DFT results

Calculations on CaSi7N10 (Pc) with r2SCAN yield an electron density of states mass of 0.57 m_e, an effective density of conduction states at 300 K of 1.1e+19 per cm³, a distance to the next conduction band of 0.54 eV, a hole mass of 3.5 m_e, a hole density of states mass of 5.5 m_e and an effective density of valence states at 300 K of 3.3e+20 per cm³.

With r2SCAN, we obtain for NaYCdF6 (P3) an electron density of states mass of 0.60 m_e, an effective density of conduction states at 300 K of 1.2e+19 per cm³, a distance to the next conduction band of 3.09 eV, a hole mass of 10 m_e, a hole density of states mass of 22 m_e and an effective density of valence states at 300 K of 2.6e+21 per cm³.